| Crystal | Symmetry | System | Functional | Remark | Result |
|---|---|---|---|---|---|
| germanium-doped ZrO2, antipolar orthorhombic phase (Pbca), dopant concentration 6.25% of cation sites | - | in-plane cell vectors of the polar phase's (001) plane scaled by +2% biaxial strain, own orientation of lowest energy, one special quasi-random Zr30Ge2O64 cell | r²SCAN | not checked against measurements | computed band-gap energy (counting any defect levels) 3.6 eV |
| tetragonal SrTiO3 | I4/mcm | W_{Ti}, q = +2 | r²SCAN | such values missed their lab check | initial-state contribution to the O 1s XPS binding-energy shift from the pristine crystal, averaged over 6 atoms 1.9 Å from the defect centre 0.64 eV; initial-state contribution to the O 1s XPS binding-energy shift from the pristine crystal, averaged over 2 atoms 4.3 Å from the defect centre 0.09 eV |
| a-In2O3 | - | H atom (neighbours In at 1.89 Å (which has 5 O), In at 1.90 Å (4 O); nearest O at 2.42 and 2.44 Å) at interstitial H (charge -1; as H on metal; nearest metals In at 1.9 Å, In at 1.9 Å, In at 2.6 Å, In at 2.6 Å and In at 3.8 Å) | HSE06 on r2SCAN geometries | such values missed their lab check, which had only other elements; a learned potential made the glass; usually not the lowest form at this charge | nuclear quadrupole coupling constant C_Q of ²H 0.047 MHz; EFG tensor asymmetry 0.48 |
| zircon-type HfSiO4 | - | Si_{Hf}, charge +2, spin 1, about C1 symmetry, nucleus: Si with 5 O at 1.70 to 1.91 Å and 1 Si at 2.52 Å, part of the defect, 2.68 Å from the atom with the most spin | PBEsol on HSE06 geometries | a lower, rearranged state exists | net spin within the atom's Voronoi cell -0.004 electrons |
| single tungsten adatom at a close-packed step of Ag(100) | - | - | RPBE | the same calculation in r2SCAN+rVV10 missed its lab check on barriers; the adatom is metastable, as it's lower once it enters or rearranges the surface | activation energy for adatom hopping on the upper terrace 0.321 eV; E_a for hopping along the step foot 0.383 eV; step-edge crossing barrier for a downward hop, referenced to the adatom at the upper edge 0.762 eV; ESB for a descending hop (descent transition state relative to terrace transition state) 0.482 eV; step-edge exchange barrier for downward transport, referenced to the adatom at the upper edge 0.237 eV; Schwoebel barrier for exchange at the step edge (descent saddle less terrace saddle) -0.043 eV |
| gas-phase reaction ZrCp2Me2 → ZrCp2Me + Me | - | - | a collision-limit estimate on ωB97M-V//PBE0-D3(BJ) | not checked against measurements | log10 of the upper limit to the high-pressure-limit rate constant (s⁻¹) at 200 °C -9.7; log10 of the upper limit to the high-pressure-limit rate constant (s⁻¹) at 300 °C -4.8; log10 of the upper limit to the high-pressure-limit rate constant (s⁻¹) at 400 °C -1.3 |
| β-Si3N4(0001) with mixed OH/NH termination (6.0 and 6.0 groups per nm², respectively) | - | reaction O-H* + Ru(EtCp)2 → O-Ru(EtCp)* + EtCpH (Ru(EtCp)2 = bis(ethylcyclopentadienyl)ruthenium), lateral cell area 1.50 nm², under 10 Pa of gas | transition-state theory on HSE06-D3(BJ)//r2SCAN+rVV10 | not checked against measurements; the slab has a lower form | Arrhenius-form activation energy for release of the gaseous product from the surface at 250 °C 1.08 eV; log10 of the desorption rate constant of the gaseous product in s⁻¹ at 250 °C 9.2 |
| Be:Hf0.5Zr0.5O2 in the antipolar Pbca phase, 6.25 cation% Be, with compensating V_O on 3.12% of O sites | - | relaxed lattice parameters and positions (zero stress), one Hf15Zr15Be2O62 SQS, no configurational averaging | r²SCAN | not checked against measurements | energy relative to the polar orthorhombic Pca2_1 phase 6.4 meV per formula unit |
| HfO2/SiO2 on Si0.75Ge0.25(001) strained to Si | - | Si atom (bonded to 1 H at 1.48 Å, 1 O at 1.66 Å, 1 Si at 2.32 Å and 1 Ge at 2.34 Å; 0.6 Å into the Si0.75Ge0.25 from the Si0.75Ge0.25/SiO2 interface at the channel's upper face) in a stack | HSE06 ΔSCF | atoms' shifts narrowly missed their lab check; one small model of the interface; the alloy is an ordered stand-in; the frozen core made Si's shifts 12% too large in test molecules | ΔBE(Si 2p) vs. the Si0.75Ge0.25 interior mean 0.95 eV |
| polar Pca2₁ ZrO2 containing Sc on 6.25% of cation sites together with compensating O-site vacancies on 1.56% of O sites | - | (111) thin film under +3% biaxial strain, one quasirandom Zr30Sc2O63 supercell | LDA | not checked against measurements; the polar phase is strongly distorted | unit-cell parameter a 5.253 Å; cell parameter b 5.073 Å; lattice constant c 5.090 Å |
| Y on the Hf sublattice at the 180° domain boundary on (010) in polar orthorhombic Hf0.5Zr0.5O2 (Pca2_1, No. 29) | - | with the tetragonal pattern reversed and the polar layers in register, which is locally Pbca, cations ordered in planes that alternate along c, at +1% biaxial strain across the polar axis, charge -1, defect at (0, 0, 0) of the non-polar parent's cell, one defect per 53 Å² of wall, wall moving with oxygen crossing the cation plane | r2SCAN on r2SCAN+rVV10 geometries | not checked against measurements | domain-wall propagation barrier in the absence of the defect, at equal wall area 0.820 eV |
| aqueous conversion of [Ru(NH2OH)3(H2O)3]³⁺ (octahedral, doublet, ligand bound by 2 O on N and 1 amine N, protonated at O on N and amine N ×2) to [Ru(NH2OH)3(H2O)3]³⁺ (octahedral, doublet, ligand bound by 1 O on N and 2 amine N, protonated at O on N ×2 and amine N) | - | ligand, in any protonation state: hydroxylamine | ωB97M-V/SMD//B3LYP-D4 with no outer waters | not checked against measurements | ΔG°(25 °C) -11.6 kJ/mol |
| elementary step TiF* → Ti* + F* on the Al-terminated (110) surface of γ-phase TiAl | - | - | optB88-vdW//rev-vdW-DF2 | this method puts whole depositions too far uphill | ΔE_r (each adsorbed species calculated separately) 0.73 eV |
| Si2ON2 | Cmc21 | Au on Si's site | G0W0@r2SCAN + r2SCAN relaxation energies | spin-orbit coupling matters here, and is left out; less sure for a partly filled d or f shell; an unsure finite-size correction; the host's gap may be too narrow; not converged with the cell's size; not checked against measurements | E(−3/−2) - E_VBM 4.74 eV; E(−5/−3) - E_VBM 6.84 eV |
| dissociation of adsorbed CH3C(CH)CHC(CH2)CH2 into adsorbed CH3C(C)CHC(CH2)CH2 and H on Ru(10-15) | - | - | harmonic transition-state theory on RPBE//rev-vdW-DF2 | - | log10(k_f/s⁻¹) at 200 °C 9.1; log10(k_f/s⁻¹) at 300 °C 9.9; log10(k_f/s⁻¹) at 400 °C 10.4; common logarithm of the rate constant of the back reaction in s⁻¹ per site, at 300 °C and unit coverages 4.5 |
| gaseous FeF2(CO) | - | name: carbonyldifluoroiron | PBE0-D3(BJ)//ωB97X-D3(BJ) | not checked against measurements | IE_v 10.03 eV; adiabatic ionisation energy 9.78 eV; VEA 0.84 eV; adiabatic electron affinity (AEA) 1.76 eV; vertical electron detachment energy of the anion 2.57 eV |
| rhombohedral GeTe | - | Sb_{Te}, μ_i = μ_i(pure element) for every species | HSE06 | not checked against measurements | ΔH_f (E_F = E_VBM + E_g/2) 0.34 eV; stable charge state q at midgap E_F -1 e; formation energy at the VBM for charge state -1 0.71 eV |
| V_O with added S near the a-SiO2/a-InGaZnO4 interface | - | distance from interface 1 into the amorphous InGaZnO4: 0.8 Å | TASK | one site in one model; a metastable level in HSE06; the same calculation in HSE06 missed its lab check | thermodynamic transition level ε(+2/+1) relative to the valence band maximum of amorphous InGaZnO4 1.21 eV |
| parallel-stacked bilayer WS2 at the midpoint of the sliding path from AbA BcB to AbA CaC | - | stacking listed bottom to top, anions in uppercase, symmetric dual-gate doping, electronic temperature 300 K, fixed atomic positions | rev-vdW-DF2 with spin-orbit coupling | not checked against measurements | electronic free energy measured from the AbA BcB registry at a p-type carrier density of 3×10¹³ cm⁻² 16.28 meV per unit cell; electronic free energy measured from the AbA BcB registry at a p-type carrier density of 1×10¹³ cm⁻² 15.74 meV per unit cell; electronic free energy measured from the AbA BcB registry at a p-type carrier density of 0.3×10¹³ cm⁻² 15.48 meV per unit cell; electronic free energy relative to AbA BcB stacking with no carriers 15.36 meV per unit cell; ΔF_el relative to AbA BcB stacking (n_e = 0.3×10¹³ cm⁻²) 15.37 meV per unit cell; ΔF_el relative to AbA BcB stacking (n_e = 1×10¹³ cm⁻²) 15.37 meV per unit cell |
| SiCl3F* ⟶ SiCl3* + F* dissociation on the mixed Ru/Si-terminated (110) facet of RuSi (CsCl type) | - | - | r2SCAN+rVV10//rev-vdW-DF2 | not checked against measurements | ΔE_r (each adsorbed species calculated separately) -0.55 eV |
| electron-impact dissociative attachment of SnOBr gas forming SnBr and O⁻ | - | - | ωB97M-V//ωB97X-D3(BJ) | not checked against measurements | thermochemical onset at 0 K 1.88 eV |
| one Na atom on free-standing 1L 1H-MoS2 with a 21.8°-misoriented 5-7 tilt boundary with Mo-Mo bonds | - | at its adsorption site | r2SCAN+rVV10 | this method missed its lab check | distance from the sheet's mid-plane 3.02 Å |
| pristine tungsten (110) substrate | - | C atom (in C5O5W; bonded to O and W; one of 3 alike) of the adsorbed product of the step W(CO)6 → W(CO)5* + CO*, areal coverage of 0.88 per square nanometer | r2SCAN on r2SCAN+rVV10 geometries | the product may have lower forms | net Bader charge of the carbon atom in the ground state 0.91 e; Q_Bader of C (final state, incl. core-hole charge) 0.28 e; Bader electrons gained by the adsorbate upon core-hole creation (overestimates the charge transfer) 0.94; initial-state ΔBE(C 1s) range across like atoms (max − min) 0.11 eV |
| SiH3N(CH3)2* ⟶ SiH2N(CH3)2* + H* at the Si-terminated (011) facet of IrSi (lattice constants b < a < c) | - | - | optB88-vdW//rev-vdW-DF2 | not checked against measurements; a pose with a barely broken bond is lower | ΔE_r (each adsorbed species calculated separately) -1.29 eV |